First-principles data

formula	symmetry	system	theory	nearest-neighbour distance dNN of F (neighbour: Mg), charge +1 [angstrom]	nearest-neighbour distance dNN of F (neighbour: Mg), charge -1 [angstrom]
Mg3CdTe4	P-43m	interstitial F, an ordered alloy	HSE	1.91	2.05